First-principles data

Within r2SCAN molecular dynamics, the recoil ejection of MoF from the surface of initially adsorbate-free Mo(110) slab with F added at an areal density of 1.2 nm⁻² (MoF incl. shared ligands, outward surface-normal recoil of 9.008 eV (one trajectory), 10 Mo-Mo and 2 F-Mo surface bonds, Mo 1.48 Å below the top atom, 0.84 nm² cell, 0 K) is found to have a MoF restoring force (t = 144.28 fs) of 1.20 eV/Å, a MoF restoring force (t = 185.59 fs) of 0.63 eV/Å and a MoF restoring force (t = 240.6 fs) of 0.22 eV/Å.